DFT results

ZrRhPdGa (F-43m) | DFT (r2SCAN) | Zr 4d orbital occupancy per atom 2.8 | band center ε_4d − EF of occupied Zr states -3.21 eV | Rh 4d orbital occupancy per atom 8.4 | band center ε_4d − EF of occupied Rh states -2.85 eV | Pd 4d orbital occupancy per atom 9.2 | band center ε_4d − EF of occupied Pd states -3.97 eV
As2SiTe4 (R-3m) | r2SCAN+rVV10 | Si 3p orbital occupancy per atom 2.3 | band center ε_3p − EF of occupied Si states -4.70 eV | As 4s orbital occupancy per atom 1.9 | band center ε_4s − EF of occupied As states -11.23 eV | As 4p orbital occupancy per atom 3.1 | band center ε_4p − EF of occupied As states -4.54 eV
C15H15NO3 (P21) | r2SCAN+rVV10 | C 2p orbital occupancy per atom 2.7 | C 2p-band center vs. VBM (occupied states) -4.82 eV | H 1s orbital occupancy per atom 0.7 | H 1s-band center vs. VBM (occupied states) -5.52 eV | O 2p orbital occupancy per atom 4.5 | O 2p-band center vs. VBM (occupied states) -3.82 eV
Ag2ZnF8 (silver zinc fluoride) (P4/mcc) | DFT (r2SCAN) | Zn 3d orbital occupancy per atom 9.9 | Zn 3d-band center vs. VBM (occupied states) -3.25 eV | Ag 4d orbital occupancy per atom 8.9 | Ag 4d-band center vs. VBM (occupied states) -2.99 eV | F 2p orbital occupancy per atom 5.6 | F 2p-band center vs. VBM (occupied states) -2.35 eV
LaIrSi2 (R-3m) | DFT (r2SCAN) | Si 3p orbital occupancy per atom 2.7 | band center ε_3p − EF of occupied Si states -3.75 eV
double perovskite NbO6SmSr2 | DFT (r2SCAN) | Sm 5d orbital occupancy per atom 1.3 | Sm 5d-band center vs. VBM (occupied states) -2.12 eV | Nb 4d orbital occupancy per atom 2.5 | Nb 4d-band center vs. VBM (occupied states) -3.06 eV | O 2p orbital occupancy per atom 5.0 | O 2p-band center vs. VBM (occupied states) -1.47 eV
NbIr2Te6 (niobium iridium telluride) (C2/m) | r2SCAN+rVV10 | Te 5p orbital occupancy per atom 4.1 | band center ε_5p − EF of occupied Te states -3.63 eV
ZrTi2Ni4Sb4 (I-42m) | DFT (r2SCAN) | Sb 5s orbital occupancy per atom 1.6 | Sb 5s-band center vs. VBM (occupied states) -9.68 eV | Sb 5p orbital occupancy per atom 3.8 | Sb 5p-band center vs. VBM (occupied states) -3.05 eV
C24H16CuF6O4 (P-1) | r2SCAN+rVV10 | O 2p orbital occupancy per atom 4.7 | O 2p-band center vs. VBM (occupied states) -4.54 eV | F 2p orbital occupancy per atom 5.1 | F 2p-band center vs. VBM (occupied states) -6.76 eV
MnInTiSe3 (manganese indium titanium selenide) (P2_1/m) | DFT (r2SCAN) | Mn 3d orbital occupancy per atom 5.4 | Mn 3d-band center vs. VBM (occupied states) -3.27 eV | In 5s orbital occupancy per atom 1.8 | In 5s-band center vs. VBM (occupied states) -3.79 eV | In 5p orbital occupancy per atom 1.0 | Ti 3d orbital occupancy per atom 2.7
C2H8NO6P (P2_1/c) | r2SCAN+rVV10 | C 2p orbital occupancy per atom 2.3 | C 2p-band center vs. VBM (occupied states) -4.96 eV | H 1s orbital occupancy per atom 0.5 | H 1s-band center vs. VBM (occupied states) -6.15 eV | P 3p orbital occupancy per atom 1.1 | P 3p-band center vs. VBM (occupied states) -5.07 eV
K4Cu3CdF12 (potassium copper cadmium fluoride) (Im-3m) | r2SCAN+U | F 2p orbital occupancy per atom 5.8 | F 2p-band center vs. VBM (occupied states) -3.87 eV
Ba2O6SbSn (Fm-3m) | DFT (r2SCAN) | Ba 5p orbital occupancy per atom 5.9 | band center ε_5p − EF of occupied Ba states -13.75 eV | Sn 5s orbital occupancy per atom 0.8 | band center ε_5s − EF of occupied Sn states -7.97 eV | Sn 5p orbital occupancy per atom 0.9 | band center ε_5p − EF of occupied Sn states -6.88 eV
AsP2 (C2/m) | r2SCAN+rVV10 | As 4s orbital occupancy per atom 1.8 | band center ε_4s − EF of occupied As states -10.11 eV | As 4p orbital occupancy per atom 3.1 | band center ε_4p − EF of occupied As states -2.84 eV | P 3p orbital occupancy per atom 3.3 | band center ε_3p − EF of occupied P states -4.01 eV
intermetallic Sr2Pd3Zn4Ga (P-4m2) | DFT (r2SCAN) | Ga 4p orbital occupancy per atom 3.0 | band center ε_4p − EF of occupied Ga states -2.49 eV
NbPd5As (P4/mmm) | DFT (r2SCAN) | Nb 4d orbital occupancy per atom 3.9 | band center ε_4d − EF of occupied Nb states -3.43 eV | Pd 4d orbital occupancy per atom 9.2 | band center ε_4d − EF of occupied Pd states -3.87 eV | As 4s orbital occupancy per atom 1.6 | band center ε_4s − EF of occupied As states -12.18 eV
BiFe2PaO8 (bismuth iron protactinium oxide) (I-4m2) | r2SCAN+U | Pa 6d orbital occupancy per atom 1.5 | band center ε_6d − EF of occupied Pa states -3.65 eV | Pa 5f orbital occupancy per atom 1.4 | band center ε_5f − EF of occupied Pa states -2.31 eV | O 2p orbital occupancy per atom 4.9 | band center ε_2p − EF of occupied O states -2.64 eV
Ti2TaW (Imma) | DFT (r2SCAN) | Ti 3d orbital occupancy per atom 2.9 | band center ε_3d − EF of occupied Ti states -1.26 eV | Ta 5d orbital occupancy per atom 4.2 | band center ε_5d − EF of occupied Ta states -1.90 eV | W 5d orbital occupancy per atom 5.1 | band center ε_5d − EF of occupied W states -2.02 eV
metanatrolite (Al2Na2O10Si3) (C2) | DFT (r2SCAN) | Al 3p orbital occupancy per atom 0.7 | Al 3p-band center vs. VBM (occupied states) -3.52 eV | Si 3p orbital occupancy per atom 0.9 | Si 3p-band center vs. VBM (occupied states) -4.21 eV | O 2p orbital occupancy per atom 5.2 | O 2p-band center vs. VBM (occupied states) -2.46 eV
C12H8CdN2O4S (P-421m) | r2SCAN+rVV10 | N 2p orbital occupancy per atom 3.6 | N 2p-band center vs. VBM (occupied states) -4.55 eV | H 1s orbital occupancy per atom 0.7 | H 1s-band center vs. VBM (occupied states) -6.30 eV | Cd 4d orbital occupancy per atom 10 | Cd 4d-band center vs. VBM (occupied states) -6.07 eV
intermetallic Y2RhBi (P2_1/m) | r2SCAN+rVV10 | Bi 6p orbital occupancy per atom 3.8 | band center ε_6p − EF of occupied Bi states -2.88 eV
intermetallic Co7Rh3 (C2/m) | DFT (r2SCAN) | Co 3d orbital occupancy per atom 7.7 | band center ε_3d − EF of occupied Co states -2.94 eV | Rh 4d orbital occupancy per atom 8.4 | band center ε_4d − EF of occupied Rh states -3.14 eV
Br2Cu2O6Sr2Te (P2_1/c) | r2SCAN+U | Br 4p orbital occupancy per atom 5.7 | Br 4p-band center vs. VBM (occupied states) -1.33 eV | O 2p orbital occupancy per atom 5.1 | O 2p-band center vs. VBM (occupied states) -2.75 eV
FHKO3P (P2_1) | DFT (r2SCAN) | K 3p orbital occupancy per atom 6.0 | K 3p-band center vs. VBM (occupied states) -10.62 eV | H 1s orbital occupancy per atom 0.4 | H 1s-band center vs. VBM (occupied states) -7.68 eV | P 3p orbital occupancy per atom 1.1 | P 3p-band center vs. VBM (occupied states) -4.84 eV
Sr3Fe2O5Br2 (I4/mmm) | r2SCAN+U+rVV10 | Fe 3d orbital occupancy per atom 5.7 | Fe 3d-band center vs. VBM (occupied states) -5.44 eV | O 2p orbital occupancy per atom 5.3 | O 2p-band center vs. VBM (occupied states) -2.39 eV | Br 4p orbital occupancy per atom 5.7 | Br 4p-band center vs. VBM (occupied states) -2.29 eV
LiBaCuAs2 (lithium barium copper arsenide) (I-4m2) | DFT (r2SCAN) | Ba 5p orbital occupancy per atom 6.0 | band center ε_5p − EF of occupied Ba states -13.87 eV | Cu 3d orbital occupancy per atom 9.8 | band center ε_3d − EF of occupied Cu states -3.12 eV | As 4s orbital occupancy per atom 1.7 | band center ε_4s − EF of occupied As states -11.07 eV
intermetallic ZrV2Ga4 (I4/mmm) | DFT (r2SCAN) | Zr 4d orbital occupancy per atom 3.2 | band center ε_4d − EF of occupied Zr states -2.13 eV | V 3d orbital occupancy per atom 4.0 | band center ε_3d − EF of occupied V states -1.82 eV | Ga 4s orbital occupancy per atom 1.0 | band center ε_4s − EF of occupied Ga states -7.37 eV
C12H11Br2HgN9O (P-1) | r2SCAN+rVV10 | N 2p orbital occupancy per atom 3.3 | N 2p-band center vs. VBM (occupied states) -4.04 eV | H 1s orbital occupancy per atom 0.6 | H 1s-band center vs. VBM (occupied states) -5.83 eV | Br 4p orbital occupancy per atom 5.5 | Br 4p-band center vs. VBM (occupied states) -0.74 eV
intermetallic ScAl2 (P6_3/mmc) | DFT (r2SCAN) | Sc 3d orbital occupancy per atom 1.9 | band center ε_3d − EF of occupied Sc states -1.43 eV | Al 3p orbital occupancy per atom 2.4 | band center ε_3p − EF of occupied Al states -3.43 eV
CsKTeO3 (P-3m1) | DFT (r2SCAN) | Te 5p orbital occupancy per atom 2.1 | Te 5p-band center vs. VBM (occupied states) -3.44 eV | O 2p orbital occupancy per atom 5.1 | O 2p-band center vs. VBM (occupied states) -1.53 eV
intermetallic EuNi2 (Fd-3m) | DFT (r2SCAN) | Eu 5d orbital occupancy per atom 2.1 | band center ε_5d − EF of occupied Eu states -2.65 eV | Eu 4f orbital occupancy per atom 6.8 | band center ε_4f − EF of occupied Eu states -0.39 eV | Ni 3d orbital occupancy per atom 8.8 | band center ε_3d − EF of occupied Ni states -1.81 eV
AsCu4KS4 (P2_1) | DFT (r2SCAN) | As 4p orbital occupancy per atom 2.9 | S 3p orbital occupancy per atom 4.8 | S 3p-band center vs. VBM (occupied states) -3.93 eV